First-principles data

compound; system; theory; remark; lower end of the estimated range of log10 of the TiN(100) versus Si3N4 uptake-rate ratio at 150 °C; lower end of the estimated range of log10 of the TiN(100) versus Si3N4 uptake-rate ratio at 250 °C; lower end of the estimated range of log10 of the TiN(100) versus Si3N4 uptake-rate ratio at 350 °C; upper limit of the common logarithm of the ratio of the uptake rate on the (100) surface of TiN to that on Si3N4 at 150 °C; upper limit of the common logarithm of the ratio of the uptake rate on the (100) surface of TiN to that on Si3N4 at 250 °C; upper limit of the common logarithm of the ratio of the uptake rate on the (100) surface of TiN to that on Si3N4 at 350 °C
uncovered TiN(100) vs. amorphous Si3N4 functionalized with NH2 at 4.3/nm² and NH at 4.3/nm²; "initial uptake of (1-ethyl-1,4-cyclohexadiene)(ethylbenzene)ruthenium after the inhibitor acetylacetone (enol) (100 Pa; a full layer wherever it stays), gas-phase precursor at a pressure of 10 Pa"; transition-state theory on rev-vdW-DF2//r²SCAN+rVV10 (no better than guessing on published processes); "this method missed its lab check on sticking probabilities; first steps on ideal surfaces, not a film's selectivity; one patch of a glass that a learned potential made; the limits are for a further step that takes 1 s or no time; the slab has a lower form; this approach missed its lab check on selectivity; uptake on Si3N4 is rough; uptake on TiN(100) may be too low"; -47.0; -37.8; -31.5; -40.9; -33.6; -28.5